Q: What does DFT (r2SCAN) give for a (101)-oriented surface of Cr2DySi2 (No. 139) (top layer Cr, then Si)?
A: The electron work function is 4.11 eV.

Q: What does r²SCAN with HSE06 band edges give for a H_i center in F6HoNaRb2 (No. 87) (remark: 4f levels left out)?
A: The trap level E_t − E_v (+/-) is 6.16 eV and the trap depth E_c − E_t (+/-) is 2.73 eV.

Task: estimate the DFT (r2SCAN) result for a chemically disordered alloy of Lu2RuTiO7 (No. 227).
Answer: alloy formation energy relative to the end members 9.0 meV per atom, interaction parameter Ω 0.199 eV per shared site, net spin magnetic moment per atom 0.00 μB per atom, density 8.05 g/cm³ and relative volume of mixing ΔV_mix/V_Vegard 0.1 %

Task: estimate the DFT (r2SCAN) result for a neutral Al vacancy in PKU-5 (Al4B6O15) (site 9b at 0.02 0.77 0.06, Al-rich).
Answer: defect formation energy 13.47 eV

Task: estimate the DFT (r2SCAN) result for a (01-12)-oriented surface of FeNiO8P2 (No. 146) (top layer 2 Ni, then 2 O).
Answer: electron work function 6.87 eV

Task: estimate the hybrid DFT (HSE06) result for a Nb_Ti-Mg_Ti pair in rutile titanium(IV) oxide (No. 136) (remark: sensitive to the host's soft mode).
Answer: binding energy (Mg_Ti′′ + Nb_Ti• ⇌ (Mg_Ti–Nb_Ti)′, isolated defects minus complex) 0.05 eV

Task: estimate the r²SCAN with HSE06 band edges result for a C_N center in N2Sr2Zn (No. 139) (remark: further charges may be stable).
Answer: emission bandwidth at 300 K for hole capture by a center of charge -1 0.37 eV

Q: What does DFT (r2SCAN) give for a (11-23)-oriented surface of β-lanthanum scandium borate (top layer O, then a half layer of O, La, a half layer of B, a half layer of O, a half layer of O, BO, a half layer of Sc and O and, on the other side, top layer 2 O, then B, a half layer of Sc, a half layer of O, a half layer of O, Sc, a half layer of B, O, a half layer of O and O)?
A: The averaged surface energy E_surf is 1.09 J m⁻², the filled surface-state level above E_v is 0.44 eV, the depth of empty surface states below the conduction band minimum is 0.49 eV and the tensile surface stress averaged over both faces and all in-plane directions is 0.6 N/m.